Calculated properties

Nb1 V2 (Fd-3m), spin-orbit: if heavy / DFT (r2SCAN) / α²F-weighted log-average phonon energy from r2SCAN, including any correction for SOC 18.4 meV / r2SCAN London penetration depth λ_L in the clean limit, including any SOC correction 90 nm / intrinsic coherence length ξ_0 (r²SCAN, SOC-corrected where applicable) 5 nm / relative spread of the superconducting gap over the Fermi surface (r2SCAN, with any SOC correction) 32 % / λ × mean-squared phonon energy from r2SCAN (SOC correction included, if any) 629 meV² / thermodynamic critical field μ₀H_c(T = 0 K) 526 mT